Relaxed structures from a DFT study of Be on Si's site in SiC (P63mc)

They can include metastable forms and reference structures, such as a clean host or a free molecule. Learned potentials proposed many of the starting structures, and made any amorphous part.

A periodic cell (BeC48Si47, net moment 2 μB), relaxed in HSE06 with forces of up to 0.27 eV/Å left:
96
Lattice="0 0 10.0772 9.2335 5.3309 0 0 10.6619 0" pbc="T T T"
Si 1.532 2.665 0.024
Si 4.614 2.666 0.001
Si 3.077 5.33 0.001
Si 6.156 5.332 0
Si 9.232 5.348 0.023
Si 1.537 8.001 0.003
Si 3.075 10.664 0.002
Si 7.695 13.33 0.005
C 1.536 2.674 1.898
C 0.006 5.333 1.887
C 3.076 5.336 1.888
C 6.152 5.324 1.889
C 9.217 5.326 1.907
C 1.536 8.002 1.89
C 4.609 7.998 1.887
C 7.601 8.043 1.85
C 3.074 10.664 1.89
C 6.154 10.659 1.886
C 4.615 13.321 1.889
C 7.689 13.324 1.892
Be 0.167 1.711 2.456
Si 3.059 1.785 2.515
Si 1.54 4.426 2.513
Si 4.612 4.439 2.516
Si 7.702 4.449 2.521
Si 3.074 7.108 2.521
Si 6.152 7.091 2.523
Si 1.527 9.79 2.523
Si 4.614 9.772 2.518
Si 7.714 9.78 2.527
Si 6.155 12.44 2.521
Si 9.232 12.442 2.517
C 1.544 4.447 4.412
C 4.617 4.442 4.413
C 0 7.105 4.414
C 3.077 7.108 4.413
C 6.146 7.104 4.412
C 1.542 9.765 4.416
C 4.615 9.774 4.413
C 7.693 9.779 4.413
C 3.086 12.438 4.412
C 6.156 12.437 4.414
C 7.69 15.095 4.417
C 0.004 1.767 4.487
Si 1.553 2.672 5.013
Si 0.004 5.329 5.036
Si 3.08 5.332 5.037
Si 6.156 5.327 5.037
Si 1.539 7.992 5.039
Si 4.612 7.997 5.036
Si 7.684 7.999 5.01
Si 3.075 10.664 5.037
Si 6.153 10.664 5.036
Si 4.62 13.327 5.037
Si 7.695 13.323 5.039
Si 9.231 15.976 5.023
C 1.538 2.663 6.921
C 4.617 2.665 6.927
C 0.001 5.331 6.924
C 3.077 5.33 6.926
C 6.155 5.33 6.925
C 1.538 7.996 6.928
C 4.615 7.995 6.924
C 7.698 7.994 6.916
C 0.001 10.66 6.927
C 3.078 10.662 6.927
C 6.157 10.662 6.924
C 7.695 13.327 6.929
Si 0.004 3.554 7.549
Si 6.155 8.885 7.548
Si 1.539 0.889 7.558
Si 3.079 3.554 7.559
Si 6.156 3.553 7.56
Si 1.54 6.22 7.56
Si 4.617 6.217 7.558
Si 7.697 6.217 7.551
Si 0.001 8.885 7.563
Si 3.078 8.885 7.559
Si 4.617 11.55 7.559
Si 7.697 11.551 7.558
C 0.004 3.555 9.446
C 7.696 6.219 9.447
C 6.154 8.886 9.444
C 1.538 0.892 9.456
C 3.075 3.554 9.454
C 6.156 3.555 9.454
C 1.539 6.222 9.454
C 4.618 6.22 9.452
C 0 8.892 9.46
C 3.079 8.886 9.454
C 4.618 11.55 9.454
C 7.696 11.552 9.453
Si 0 5.331 10.076
Si 4.617 7.996 10.076
Si 7.705 7.993 10.06
Si 6.158 10.661 10.075
